Computed values

Compound & Space group & System & Functional & Remark & Energy ħω_pl of the lowest plasma resonance (highest-conductivity or mean polarisation) [eV] \\
\hline
tetragonal Mg$_2$Ag$_2$Al & I4mm & - & r2SCAN, for the best-conducting or the mean polarisation & - & 10.40 \\
rhombohedral TaVC$_2$ & R$\bar{3}$m & - & r2SCAN, for the best-conducting or the mean polarisation & above a zero of ε1 at 1.98 eV that is too damped to count & 11.61 \\
BaTe$_{2}$Y & P6$_{3}$/mmc, No. 194 & wavelength: 633, thickness: 200 & PBEsol, for the best-conducting or the mean polarisation & - & 10.78 \\
Na2RhSb & F-43m & - & r2SCAN, for the best-conducting or the mean polarisation & - & 2.47 \\
Cs4PtAu3 & C2/m & - & r2SCAN+rVV10, for the best-conducting or the mean polarisation & - & 4.54 \\
hexagonal Sr$_2$In & P6$_3$/mmc & - & r2SCAN, for the best-conducting or the mean polarisation & above a zero of ε1 at 1.10 eV that is too damped to count & 2.92 \\
CaNiGe & Pnma & - & r2SCAN, for the best-conducting or the mean polarisation & - & 14.80 \\
LiMg2Hg2 & P4/mbm & - & r2SCAN, for the best-conducting or the mean polarisation & - & 8.78 \\
tetragonal TlLu$_2$Te$_6$ & I4/mmm & - & r2SCAN, for the best-conducting or the mean polarisation & - & 16.67 \\
Ti2AlSi3 & Amm2 & - & r2SCAN, for the best-conducting or the mean polarisation & - & 18.82 \\
rhombohedral Li$_2$Cd$_2$In & R$\bar{3}$m & - & r2SCAN, for the best-conducting or the mean polarisation & - & 9.42 \\
cubic Li$_8$Pt$_4$GaSb$_3$ & P$\bar{4}$3m & - & r2SCAN, for the best-conducting or the mean polarisation & above a zero of ε1 at 2.53 eV that is too damped to count & 14.24 \\
tetragonal Zr$_2$Ag$_2$Al & I4/mmm & - & r2SCAN, for the best-conducting or the mean polarisation & above a zero of ε1 at 2.17 eV that is too damped to count & 13.27 \\
Mg2GaN & P63/mmc & - & r2SCAN+rVV10, for the best-conducting or the mean polarisation & - & 6.31 \\
CuAuAl4 & I41/amd & - & r2SCAN, for the best-conducting or the mean polarisation & - & 2.04 \\
hexagonal BaSrSn$_6$ & P$\bar{6}$m2 & - & r2SCAN, for the best-conducting or the mean polarisation & - & 11.83 \\
tetragonal YMo$_2$Si$_2$C & P4/mmm & - & r2SCAN, for the best-conducting or the mean polarisation & - & 18.22 \\
MgPdAl2 & Cmcm & - & r2SCAN, for the best-conducting or the mean polarisation & - & 16.07 \\
YCCl & P21/c & - & r2SCAN+rVV10, for the best-conducting or the mean polarisation & - & 1.95 \\
Y2Cu2Cd & P4/mbm & - & r2SCAN, for the best-conducting or the mean polarisation & - & 12.83 \\
orthorhombic BaCd$_2$ & Imma & - & r2SCAN+rVV10, for the best-conducting or the mean polarisation & - & 7.77 \\
trigonal Hg$_4$TaCl$_6$ & P$\bar{3}$1m & - & r2SCAN+rVV10, for the best-conducting or the mean polarisation & - & 2.60 \\
rhombohedral BaCu$_2$Al & R$\bar{3}$m & - & r2SCAN, for the best-conducting or the mean polarisation & - & 9.92 \\
Ca2NbON2 & P-3m1 & - & r2SCAN+rVV10, for the best-conducting or the mean polarisation & above a zero of ε1 at 1.43 eV that is too damped to count & 13.54 \\